When Ba-doped polar orthorhombic Hf0.5Zr0.5O2 (Pca2₁) with Ba on 3.12% of cation sites and charge-compensating vacancies on 1.56% of O sites (on a (001) polar-phase template at -2% epitaxial strain, in its own energetically favored orientation, one Zr16Hf15BaO63 quasirandom configuration) is calculated with r2SCAN (remark: not checked against measurements), the shortest edge of the pseudocubic cell is 4.953 Å, the middle edge of the pseudocubic cell is 5.183 Å and the longest edge of the pseudocubic cell is 5.306 Å.